Task: estimate the r2SCAN+rVV10//rev-vdW-DF2 result for CH3OH on Ru(0001) with 1.9 preadsorbed MeCp ligands per nm² (simulation cell of 1.59 nm² in the surface plane) (remark: the same calculation in rev-vdW-DF2 missed its lab check on clean surfaces).
Answer: binding energy to the surface (negative if bound) -0.71 eV

Q: What does rev-vdW-DF2 give for Al(CH3)3 adsorbed on Mo(110) with a precoverage of 2.9 (CH3)3CN nm⁻² (simulation cell of 1.75 nm² in the surface plane) (remark: this method missed its lab check on clean surfaces; an adsorbed state may be short-lived)?
A: The binding energy to the surface (negative if bound) is -0.68 eV.

Q: What does vdW-DF2 give for hexafluorobutadiene adsorbed on bare θ-TaN(0001), ending in Ta (intact molecule, surface coverage 1.12 nm^-2) (remark: the same calculation in r2SCAN+rVV10 missed its lab check; the surface is metastable, as it has a lower form; at best metastable, as a reacted form is lower in r2SCAN+rVV10)?
A: The ΔE_ads (negative means binding) is -0.39 eV.

Task: estimate the rev-vdW-DF2 result for MoCl5 on Si-terminated tetragonal MoSi2(112) with 3.2 N(CH3)2 nm⁻² preadsorbed (simulation cell of 1.24 nm² in the surface plane) (remark: this method missed its lab check on clean surfaces).
Answer: binding energy to the surface (negative if bound) -2.42 eV

Q: What does optB88-vdW//rev-vdW-DF2 give for HI adsorbed on Ir(111) precovered with 7.8 Cl per nm² (1.03 nm² cell) (remark: the same calculation in rev-vdW-DF2 missed its lab check on clean surfaces; the layer rearranges into a higher form than its reference, and a lower one may exist; the search may have missed a lower arrangement of the layer)?
A: The binding energy to the surface (negative if bound) is -0.42 eV.

Task: estimate the optB88-vdW//rev-vdW-DF2 result for RhCl3 adsorbed on Si-terminated MnP-type RhSi(011) (axes b < a < c) precovered with 7.6 Cl per nm² (simulation cell of 1.58 nm² in the surface plane) (remark: the same calculation in rev-vdW-DF2 missed its lab check on clean surfaces; the layer rearranges into a higher form than its reference, and a lower one may exist; an adsorbed state may be short-lived).
Answer: binding energy to the surface (negative if bound) -2.56 eV

Q: What does HSE06-D3//r2SCAN+rVV10 give for Ru(EtCp)2 adsorbed on hydroxylated bixbyite In2O3(111), with 3.4 bridging OH per nm² (intact molecule, surface coverage 0.56 nm^-2) (remark: not checked against measurements)?
A: The ΔE_ads (negative means binding) is -1.38 eV.

Task: estimate the optB88-vdW//rev-vdW-DF2 result for Al(CH3)2I adsorbed on Al-terminated D023-ZrAl3(110) (remark: the same calculation in rev-vdW-DF2 missed its lab check; some starts fell apart, so it may be short-lived).
Answer: binding energy to the surface (negative if bound) -1.44 eV and energy of formation from Al(s), CH4(g), HI(g) and H2(g) -1.37 eV

Task: estimate the HSE06-D3//r2SCAN+rVV10 result for SiH3(NMe2) adsorbed on hydroxylated monoclinic ZrO2(001), with 7.5 bridging OH per nm² (intact molecule, surface coverage 0.93 nm^-2) (remark: not checked against measurements; at best metastable, as a reacted form is lower in r2SCAN+rVV10).
Answer: ΔE_ads (negative means binding) -1.09 eV

Task: estimate the r2SCAN+rVV10//rev-vdW-DF2 result for AlH(N(CH3)2)2 adsorbed on Al/Ru-terminated RuAl(110) (remark: the same calculation in rev-vdW-DF2 missed its lab check; the slab's lower magnetic state isn't used).
Answer: binding energy to the surface (negative if bound) -3.92 eV and energy of formation from Al(s), CH4(g), NH3(g) and H2(g) 0.30 eV

Q: What does rev-vdW-DF2//r2SCAN+rVV10 give for H2 adsorbed on GaN(0001), with NH2 on three in four of the top Ga atoms and NH3 on the rest (coverage 0.95 per nm², intact) (remark: not checked against measurements; the slab has an unscreened polarization field)?
A: The ΔE_ads (negative means binding) is -0.05 eV.

Q: What does rev-vdW-DF2 give for the SiH2Cl2 adsorbate on the silicon-terminated (10-12) face of TaSi2 already covered by 11.8 additional silicon atoms per square nanometer (simulation cell of 1.53 nm² in the surface plane) (remark: this method missed its lab check on clean surfaces)?
A: The binding energy to the surface (negative if bound) is -0.48 eV.

Task: estimate the rev-vdW-DF2 result for Al(CH3CH(CH2)CH3)3 adsorbed on Al-terminated θ-CuAl2(001) precovered with 1.1 iPr-amd per nm² (1.83 nm² cell, iPr-amd: N,N'-diisopropylacetamidinate) (remark: this method missed its lab check on clean surfaces; an adsorbed state may be short-lived).
Answer: binding energy to the surface (negative if bound) -0.84 eV

Q: What does RPBE-D3//r2SCAN+rVV10 give for acetylacetone (enol) adsorbed on Ge(110), with one H on each top Ge atom (intact molecule, surface coverage 0.74 nm^-2) (remark: not checked against measurements)?
A: The ΔE_ads (negative means binding) is -0.38 eV.

Q: What does r2SCAN+rVV10//rev-vdW-DF2 give for adsorbed Al(CH3)3 on Al-terminated Al3Ta(110) carrying 5.7 pre-adsorbed I per nm² (simulation cell of 1.4 nm² in the surface plane) (remark: the same calculation in rev-vdW-DF2 missed its lab check on clean surfaces; the layer rearranges into a higher form than its reference, and a lower one may exist; it may split as it lands)?
A: The binding energy to the surface (negative if bound) is -0.78 eV.

Task: estimate the rev-vdW-DF2 result for Al(CH3CH(CH2)CH3)3 adsorbed on Al/Sc-terminated Al3Sc(111) precovered with 10.3 Sc per nm² (simulation cell of 2.03 nm² in the surface plane) (remark: this method missed its lab check on clean surfaces; the surface itself rearranges).
Answer: binding energy to the surface (negative if bound) -3.20 eV and change in adsorbate binding energy from the clean surface (positive = weakened, negative = strengthened) -1.64 eV

Task: estimate the rev-vdW-DF2//r2SCAN+rVV10 result for PH3 on the (2×2) reconstruction of GaAs(100) with mixed As-S dimers on top (intact molecule, surface coverage 0.78 nm^-2) (remark: not checked against measurements; a bond of the surface opens).
Answer: ΔE_ads (negative means binding) -0.27 eV

Q: What does rev-vdW-DF2 give for the CO adsorbate on the silicon-terminated (111) face of NiSi2 already covered by 10.4 additional silicon atoms per square nanometer (simulation cell of 1.15 nm² in the surface plane) (remark: this method missed its lab check on clean surfaces)?
A: The binding energy to the surface (negative if bound) is -0.21 eV.

Task: estimate the RPBE-D3//r2SCAN+rVV10 result for MgCp2 adsorbed on a free monolayer of WS2 (intact molecule, surface coverage 0.72 nm^-2) (remark: not checked against measurements).
Answer: ΔE_ads (negative means binding) -0.50 eV

Q: What does r2SCAN+rVV10 give for CH4 on hydroxylated MgO(111) bearing 13.1 bridging OH groups per nm² (intact molecule, surface coverage 1.09 nm^-2) (remark: not checked against measurements)?
A: The ΔE_ads (negative means binding) is -0.13 eV.

Task: estimate the HSE06-D3//r2SCAN+rVV10 result for Sn(NMe2)4 adsorbed on hydroxylated monoclinic HfO2(001), with 7.6 bridging OH per nm² (intact molecule, surface coverage 0.95 nm^-2) (remark: not checked against measurements; at best metastable, as a reacted form is lower in r2SCAN+rVV10).
Answer: ΔE_ads (negative means binding) -2.13 eV

Task: estimate the HSE06-D3//r2SCAN+rVV10 result for Sn(NMe2)4 adsorbed on bare wurtzite ZnO(10-10) (coverage 0.75 per nm², intact) (remark: not checked against measurements).
Answer: ΔE_ads (negative means binding) -3.51 eV

Task: estimate the optB88-vdW//rev-vdW-DF2 result for SiH2I2 adsorbed on the CH3O-precovered Si-terminated NbSi2(10-12) surface (7.8 CH3O/nm²) (simulation cell of 1.53 nm² in the surface plane) (remark: the same calculation in rev-vdW-DF2 missed its lab check on clean surfaces; the surface itself rearranges; it may split as it lands).
Answer: binding energy to the surface (negative if bound) -0.53 eV

Q: What does HSE06-D3//r2SCAN+rVV10 give for NF3* on rutile SnO2(110) fluorinated with 4.7 on-top and 4.7 bridging F per nm² (intact molecule, surface coverage 0.78 nm^-2) (remark: not checked against measurements; depends on the slab's thickness)?
A: The ΔE_ads (negative means binding) is -0.14 eV.

Task: estimate the RPBE//rev-vdW-DF2 result for the SiCl2 adsorbate on a tetragonal WSi2(112) slab with Si termination and a pre-existing N adlayer of 4.8 atoms nm⁻² (simulation cell of 1.24 nm² in the surface plane) (remark: the same calculation in rev-vdW-DF2 missed its lab check on clean surfaces; the surface itself rearranges; the layer has a lower arrangement that the search missed).
Answer: binding energy to the surface (negative if bound) -1.38 eV and change in adsorbate binding energy from the clean surface (positive = weakened, negative = strengthened) 0.10 eV

Task: estimate the RPBE//rev-vdW-DF2 result for atomic fluorine adsorbed on HfN(100) exposing both Hf and N atoms (remark: the same calculation in rev-vdW-DF2 missed its lab check).
Answer: binding energy to the surface (negative if bound) -5.99 eV and formation energy with HF(g) and H2(g) as reference states -2.31 eV

Q: What does r2SCAN+rVV10 give for CoCp(CO)2 adsorbed on Si0.5Ge0.5(100), with OH on each dimer's Si and H on its Ge, on alternate sides of the row (intact molecule, surface coverage 0.82 nm^-2) (remark: not checked against measurements; one random arrangement of the alloy)?
A: The ΔE_ads (negative means binding) is -0.70 eV.

Task: estimate the RPBE//rev-vdW-DF2 result for SiH3Cl adsorbed on Si-terminated CoSi2(111) precovered with 3.4 (EtCp) per nm² (1.49 nm² cell) (remark: the same calculation in rev-vdW-DF2 missed its lab check on clean surfaces; the layer has a lower arrangement that the search missed).
Answer: binding energy to the surface (negative if bound) 0.19 eV

Task: estimate the rev-vdW-DF2//r2SCAN+rVV10 result for CO adsorbed on fluorinated anatase TiO2(001), with 4.7 terminal F per nm² (coverage 0.78 per nm², intact) (remark: not checked against measurements; the real surface's reconstruction is left out).
Answer: ΔE_ads (negative means binding) -0.17 eV

Q: What does r2SCAN+rVV10//rev-vdW-DF2 give for adsorbed HF on Al-terminated Al3Ti(110) carrying 15.0 pre-adsorbed F per nm² (simulation cell of 1.4 nm² in the surface plane) (remark: the same calculation in rev-vdW-DF2 missed its lab check on clean surfaces; the surface itself rearranges; the layer rearranges into a lower form than its reference; may include a further rebuilding of the surface)?
A: The binding energy to the surface (negative if bound) is -0.26 eV and the change in adsorbate binding energy from the clean surface (positive = weakened, negative = strengthened) is 0.01 eV.

Task: estimate the RPBE-D3//r2SCAN+rVV10 result for SiH2I2 adsorbed on α-cristobalite SiO2(101) with 4.9 F per nm² (coverage 0.61 per nm², intact) (remark: not checked against measurements).
Answer: ΔE_ads (negative means binding) -0.44 eV

Task: estimate the r2SCAN+rVV10//rev-vdW-DF2 result for NO adsorbed on Al/Cu-terminated η2-CuAl (001) (b < c < a axis convention) (remark: the same calculation in rev-vdW-DF2 missed its lab check).
Answer: binding energy to the surface (negative if bound) -2.60 eV and formation energy referenced to gas-phase NH3, H2O and H2 1.86 eV